Compound, Symmetry, Case, Functional, Result
AlSb3S2Se4, No. 8, -, DFT-HSE06, density 3.363 g cm⁻³; average nearest-neighbour interatomic distance 2.387 Å; unit-cell parameter a 13.04 Å; lattice parameter c 8.458 Å; conventional unit cell angle β 111.0 °; avg. NN distance at the Sb site (4 neighbors) 2.736 Å
La4CuIn3, No. 25, +0.5% strain applied along the [010] axis, HISS+SOC, theoretical band gap 0.0 eV